* reaction MoO2(acac)2* + O* → MoO2(acac)* + CH3C(O)2CHC(CH3)O* on Mo(110), acac: acetylacetonate: harmonic transition-state theory on r2SCAN+rVV10//rev-vdW-DF2 (remark: the same calculation in rev-vdW-DF2 missed its lab check on barriers; the saddle has no imaginary mode on a rigid slab) log10 of the forward rate constant in s⁻¹ at 200 °C, per site at unit coverages -5.8, log10 of the forward rate constant in s⁻¹ at 300 °C, per site at unit coverages -2.6, log10 of the forward rate constant in s⁻¹ at 400 °C, per site at unit coverages -0.4, log10(k_rev/s⁻¹) at 300 °C, per site at unit coverages -4.2
* Langmuir–Hinshelwood step cyclo[C(CC)CCHCHCHCH](a) + O(a) → cyclo[C(CC)CCCHCHCH](a) + OH(a) over Ru(10-15): harmonic transition-state theory on RPBE//rev-vdW-DF2 log10 of the forward rate constant in s⁻¹ at 200 °C, per site at unit coverages -5.8, log10 of the forward rate constant in s⁻¹ at 300 °C, per site at unit coverages -2.4, log10 of the forward rate constant in s⁻¹ at 400 °C, per site at unit coverages -0.1, log10(k_rev/s⁻¹) at 300 °C, per site at unit coverages 0.1